First-principles data

| Formula | Space group | System | Method | Remark | Result |
|---|---|---|---|---|---|
| TiNF | Pmmn | vanadium dopant on a Ti site | the study of a defect (r²SCAN+rVV10, against HSE06's band edges) | - | ΔE_f of the defect at midgap under optimal growth conditions for its formation 0.80 eV |
| Sr16SnV7O32 | C2/m | - | HSEsol | the magnetic order is undecided | maximum local magnetic moment 0.76 Bohr magnetons; μ_0M 0.02 T; min(E_non-FM) − E_FM -6 meV per magnetic atom |
| Zr3NbO | Pm-3m | (110) surface | r2SCAN meta-GGA | - | E_surf 1.93 J m-2 |
| CuAu-ordered Ga2AsP | P-4m2 | (112) surface | r²SCAN+rVV10 | - | IP 5.33 eV |